Computed values

Crystal & Symmetry & Theory & Remark & E_f [eV atom⁻¹] & experiment \\
\hline
Mg4HfAg5 & P4/mmm & MACE-MPA-0 (machine-learned potential) & - & -0.2 & - \\
scandium(III) sulfide (Sc2S3) & R-3c, no. 167 & vdW-DF-cx & doubtful: it includes the strain energy of another functional's geometry & -2.0 & Sc2S3 (Fddd): formation enthalpy = -1171.5 kJ/mol (298 K) \\
Fe-Rh-Cu compound Fe2Rh3Cu & P-3m1, no. 164 & r2SCAN & - & -0.2 & - \\
Sc4CSe2S & Cmmm, no. 65 & PBEsol & - & -1.5 & - \\
CsMnVCl6 (cesium manganese vanadium chloride) & P312, no. 149 & WC & doubtful: it includes the strain energy of another functional's geometry & -1.5 & - \\
iron(II,III) sulfide (Fe3S4) & P6_3/m, no. 176 & SCAN+rVV10 & doubtful: it includes the strain energy of another functional's geometry & -0.4 & - \\
SnHgPb2TeSe3 & Pm, no. 6 & PET-MAD-S 1.6 (machine-learned potential) & - & -0.4 & - \\
Mg-Y-Ag compound MgYAg6 & C2/m, no. 12 & r2SCAN+SOC & doubtful: it includes the strain energy of another functional's geometry & -0.2 & - \\
MgBeZnTe3 (magnesium beryllium zinc telluride) & P3m1, no. 156 & MACE-MPA-0 (machine-learned potential) & - & -0.5 & - \\
Rh4Ti4AsP3 & P-43m, no. 215 & r2SCAN & - & -1.1 & - \\
In-Ga-Sn compound In6GaSn2 & C2/m, no. 12 & LDA & - & 0.0 & - \\
Ta2Mo & C2/m & r2SCAN+SOC & doubtful: it includes the strain energy of another functional's geometry & -0.1 & - \\
Sr3BaN2FBr & P2/m, no. 10 & WC & doubtful: it includes the strain energy of another functional's geometry & -1.9 & - \\
LiYF4 & I41/a & PBEsol & - & -3.8 & - \\
Li6Sn2SiF18 & P3 & SevenNet-l3i5+D3(BJ) (machine-learned potential) & - & -2.9 & - \\
V-Co-Ni compound V2CoNi5 & I4/mmm, no. 139 & BEEF-vdW & doubtful: it includes the strain energy of another functional's geometry & -0.2 & - \\